MgNiSe2 (P-3m1) by r²SCAN -> density 5.39 g/cm³, energy above competing phases 68 meV/atom, cohesive energy 3.69 eV/atom
AgCoF3 (P-1) by r2SCAN+U -> formation energy -1.85 eV/atom
LiZnSb (F$\bar{4}$3m) by HSE -> formation energy -0.46 eV/atom
Ta$_2$Rh$_5$Sn (P4/mmm) by GGA-PBE -> net magnetic moment 0.00 μB/atom